DFT results

Within PBE, an antimony-on-lead substitution ($\mathrm{Sb_{Pb}}$) in PbSiC$_2$ (space group R3m) (biaxially strained by -1% in the ordered crystal's own (0001) plane, 1 out of 7) (remark: doubtful) is found to have a substitution energy of -0.68 eV.
Within PET-OMat-S (machine-learned potential), a hafnium-on-yttrium substitution ($\mathrm{Hf_{Y}}$) in YAgF$_4$ (space group R-3m) (1 of 4 replaced) is found to have a substitution energy of 2.40 eV.
Bi substituting for Ge in PtPdGeSi (space group P21/m) (1 in 8) was studied in PBE (remark: doubtful: it includes the strain energy of another functional's geometry), where its substitution energy equals 1.48 eV.
Within revPBE, Ga substituting for Si in fluorite-type CoSi2 (space group Fm-3m) (1 in 16) (remark: doubtful: it includes the strain energy of another functional's geometry) is found to have a substitution energy of 0.72 eV.
Within PBE+D3, an indium-on-silicon substitution ($\mathrm{In_{Si}}$) (site 2 of 3) in GeSi$_5$C$_5$Sn (space group R3) (1 of 10 replaced) (remark: doubtful: it includes the strain energy of another functional's geometry) is found to have a substitution energy of 3.36 eV.
Within PET-OMAD-S (machine-learned potential), an arsenic-on-phosphorus substitution ($\mathrm{As_{P}}$) in InP (1 of 16 replaced) is found to have a substitution energy of 0.03 eV.
Cl substituting for Se (site 1 of 2) in MoSSe (space group P-6m2) (1 in 12) was studied in MACE-MPA-0+D3(BJ) (machine-learned potential), where its substitution energy equals 0.14 eV.
Within PBE, a germanium-on-phosphorus substitution ($\mathrm{Ge_{P}}$) (site 4 of 4) in Ga$_3$P$_2$Sb (space group P3m1) (1 of 12 replaced) is found to have a substitution energy of 1.01 eV.
An aluminum-on-zinc substitution ($\mathrm{Al_{Zn}}$) in VZn$_3$ (space group Pm-3m) (1 of 24 replaced) was studied in LDA, where its substitution energy equals -0.53 eV.
A tin-on-gallium substitution ($\mathrm{Sn_{Ga}}$) (next to 3 As and 1 Sb) in InGa$_2$AsSb$_2$ (space group P3m1) (1 of 8 replaced) was studied in PBEsol, where its substitution energy equals 0.47 eV.
Within PBE, Mg substituting for In in GaInN2 (space group R-3m) (1 in 7) (remark: doubtful) is found to have a substitution energy of -1.58 eV.
An aluminum-on-gallium substitution ($\mathrm{Al_{Ga}}$) in Li$_2$AuGa (space group F-43m) (1 of 8 replaced) was studied in vdW-DF-cx (remark: doubtful: it includes the strain energy of another functional's geometry), where its substitution energy equals 0.00 eV.
Within PBEsol, an aluminum-on-silicon substitution ($\mathrm{Al_{Si}}$) (site 3 of 3) in Ti$_3$Ta$_2$Si$_3$ (space group Ama2) (1 of 12 replaced) is found to have a substitution energy of 1.28 eV.
A lithium-on-gold substitution ($\mathrm{Li_{Au}}$) in CaAu$_2$Cd (space group Fm-3m) (1 of 16 replaced) was studied in LDA (remark: doubtful: it includes the strain energy of another functional's geometry), where its substitution energy equals 0.48 eV.
Substitutional antimony ($\mathrm{Sb_{Si}}$) (site 2 of 2) in R8 Si (1 of 32 replaced) was studied in PET-OMat-S (machine-learned potential), where its substitution energy equals 0.57 eV.
A vanadium-on-tantalum substitution in a sheet of TaWS$_4$ (1 of 6 replaced) was studied in MACE-MPA-0 (machine-learned potential), where its substitution energy equals 0.63 eV.
Within PBEsol, a platinum-on-nickel substitution ($\mathrm{Pt_{Ni}}$) in CsCl-type NiMn (1 of 16 replaced) is found to have a substitution energy of -0.39 eV.
An oxygen-on-fluorine substitution ($\mathrm{O_{F}}$) (next to 3 Sn and 1 Sr) in SrSnF$_4$ (space group R-3m) (1 of 16 replaced) was studied in PBEsol+D3(BJ) (remark: doubtful: it includes the strain energy of another functional's geometry), where its substitution energy equals 2.61 eV.
A fluorine-on-oxygen substitution ($\mathrm{F_{O}}$) (4-fold site) in HfO$_2$ (space group Pbca) (1 of 32 replaced) was studied in SevenNet-l3i5 (machine-learned potential), where its substitution energy equals 0.26 eV.
Within PBEsol, an indium-on-aluminum substitution ($\mathrm{In_{Al}}$) in GaAlNAs (space group R3m) (1 of 7 replaced) is found to have a substitution energy of 0.69 eV.
Within SevenNet-0 (machine-learned potential), a carbon-on-oxygen substitution ($\mathrm{C_{O}}$) in ferroelectric NaNO$_2$ (1 of 16 replaced) is found to have a substitution energy of 2.79 eV.
Within r2SCAN, a niobium-on-zirconium substitution ($\mathrm{Nb_{Zr}}$) in Zr$_2$CN (space group R-3m) (1 of 14 replaced) is found to have a substitution energy of 1.23 eV.
Within r2SCAN+rVV10, a gallium-on-platinum substitution ($\mathrm{Ga_{Pt}}$) in vacancy-ordered double perovskite Cs$_2$PtI$_6$ (1 of 4 replaced) (remark: doubtful: it includes the strain energy of another functional's geometry) is found to have a substitution energy of -0.40 eV.
A vanadium-on-niobium substitution in NbSi$_3$C$_4$ (space group P3m1) (1 of 4 replaced) was studied in WC (remark: doubtful: it includes the strain energy of another functional's geometry), where its substitution energy equals -0.26 eV.
Within PBEsol, an iron-on-cobalt substitution ($\mathrm{Fe_{Co}}$) in AlCo (space group P-6m2) (1 of 18 replaced) is found to have a substitution energy of 0.36 eV.
A cadmium-on-aluminum substitution ($\mathrm{Cd_{Al}}$) (4-fold site) in sillimanite (Al$_2$SiO$_5$) (1 of 8 replaced) was studied in SevenNet-0 (machine-learned potential), where its substitution energy equals 7.42 eV.
Within PBE, a bismuth-on-sulfur substitution ($\mathrm{Bi_{S}}$) (site 4 of 6) in ordered BeZn$_3$S$_3$Te$_{0.5}$Se$_{0.5}$ (space group Pm) (1 of 12 replaced) (remark: doubtful: it includes the strain energy of another functional's geometry) is found to have a substitution energy of 3.44 eV.
Within PBE, substitutional lead ($\mathrm{Pb_{Nb}}$) in Nb (1 of 32 replaced) is found to have a substitution energy of 0.48 eV.
A phosphorus-on-sulfur substitution ($\mathrm{P_{S}}$) (site 4 of 4) in ordered Hf$_{0.5}$Ti$_{0.5}$S$_2$ (space group Pc) (1 of 16 replaced) was studied in PBEsol (remark: doubtful: it includes the strain energy of another functional's geometry), where its substitution energy equals 1.93 eV.
Within LDA, a bromine-on-tellurium substitution ($\mathrm{Br_{Te}}$) (site 4 of 4) in ordered Sn$_{0.2}$Ge$_{0.8}$S$_{0.2}$Te$_{0.8}$ (space group Cm) (1 of 12 replaced) is found to have a substitution energy of -0.19 eV.
An antimony-on-tungsten substitution ($\mathrm{Sb_{W}}$) in NbWSe$_4$ (space group P-6m2) (1 of 4 replaced) was studied in r2SCAN+rVV10 (remark: doubtful: the cells may differ in a second way, such as a distortion that only some of them made, so their differences needn't come from the stated change), where its substitution energy equals 3.63 eV.
A hafnium-on-zirconium substitution ($\mathrm{Hf_{Zr}}$) in ZrCuSiAs (space group P4/nmm) (1 of 8 replaced) was studied in PET-OMAD-S (machine-learned potential), where its substitution energy equals 0.34 eV.